Calculated properties

| Crystal | Space group | Case | Functional | Remark | Result |
|---|---|---|---|---|---|
| zinc-blende GaAs | F-43m | vacancy of As next to a vacancy of Ga, charge -1, spin 1/2, about Cs symmetry, nucleus: Ga with 4 As at 2.46 Å, 4.03 Å from the atom with the most spin, mean of 2 alike | HSE06 | this charge is never the stable one | Voronoi spin population of the atom 0.019 electrons; spin-up minus spin-down s occupation in the atom's PAW sphere 0.005 electrons; p-projected spin magnetization within the atom's PAW sphere 0.009 electrons; N_d↑ − N_d↓ in the atom's PAW sphere 0.003 electrons |
| the first transition state in the aqueous cleavage of the Si-O bond of Si(CH(CH3)2)(OH)2-OSiH3 (a cluster model of a low-k film or a silane's monolayer) by acid hydrolysis with H3O⁺ | - | 3 further explicit waters, etchant at 1 mol/L, associative path; at this point: Si-O forms and 2 H transfers | B3LYP-D4/C-PCM | - | interatomic distance r(Si-O) for the bond to the departing group 1.819 Å; magnitude of the imaginary frequency ν‡ 418 1/cm; forming Si–O bond distance 2.044 Å; angle of the bond being formed to the leaving-group bond 171 ° |
| uncharged aqueous species [MoO2(C3H3O4)2(H2O)] | - | octahedral, singlet, ligand bound by 3 carboxyl O, protonated at carboxyl O ×2; ligand, in any protonation state: malonate | ωB97M-V/SMD//B3LYP-D4 with 12 explicit outer waters | a species often fell apart among outer waters | combined IAO charge of all outer-sphere H2O molecules 0.20 e |
| amorphous In-Ga-Zn oxide (In:Ga:Zn = 1:1:4) | - | Zn atom (bonded to 4 O; 2.65 Å from the defect) at interstitial H (charge +1; as a hydroxyl; nearest metals In at 2.5 Å, Zn at 2.5 Å, Zn at 2.5 Å, Zn at 2.7 Å and In at 2.8 Å) | LAK on r²SCAN geometries | such values missed their lab check; a learned potential made the glass; includes a lasting rearrangement of the glass | C_Q (e²qQ/h) of ⁶⁷Zn 22.7 MHz |
| HfZrO4 | Pc | Cu on Hf's site, polar orthorhombic phase, Hf and Zr in alternate (001) planes, charge +1, spin 2, about C1 symmetry, nucleus: Hf with 7 O at 2.09 to 2.21 Å, 3.82 Å from the atom with the most spin | HSE06 | hardly checked against measurements for such a metal; this charge is never the stable one; a lower, rearranged state exists; the isotropic part lacks core polarization | Hf-177 isotropic HFCC -5.16 MHz; b(¹⁷⁷Hf) in A∥ = a + 2b 0.11 MHz |
| reaction SiF* → F* + Si* on Si-terminated NiSi2(111) | - | - | r²SCAN+rVV10//rev-vdW-DF2 | not checked against measurements | reaction energy with each species adsorbed separately -0.65 eV |
| amorphous InGaZnO4 with a low mass density of 4.75 g cm⁻³ | - | Zn atom (neighbours O at 1.89, 1.93 and 2.01 Å; H at 1.72 Å; nearest metal Ga at 2.90 Å; 1.72 Å from the defect) at interstitial H (charge -1; as H on metal; nearest metals Zn at 1.7 Å, In at 2.2 Å, In at 2.2 Å, Ga at 2.9 Å and In at 3.3 Å) | LAK on r²SCAN geometries | such values missed their lab check; a learned potential made the glass; usually not the lowest form at this charge; includes a lasting rearrangement of the glass | C_Q (e²qQ/h) of ⁶⁷Zn -18.4 MHz; quadrupolar asymmetry parameter η_Q 0.47 |
| amorphous In-Ga-Zn-O (In:Ga:Zn = 4:1:1) | - | O atom (bonded to 3 In and 1 Zn; 2.68 Å from the defect) at an O vacancy holding one H (charge +1; as H on metal; the missing O was bonded to 3 In and 1 Ga; nearest metals In at 2.1 Å, Ga at 2.2 Å, In at 2.3 Å, In at 2.7 Å and Zn at 3.0 Å) | r2SCAN | such values missed their lab check; a learned potential made the glass | ¹⁷O quadrupolar coupling constant C_Q 2.27 MHz; quadrupolar asymmetry parameter η_Q 0.86 |